- tetragonal BaWO4, ion: H, by: interstitial, directions: 1: PBEsol (on a learned potential's structures, which DFT didn't relax again where its forces were small, with any size correction from that potential's own relaxations) H interstitial migration barrier 0.23 eV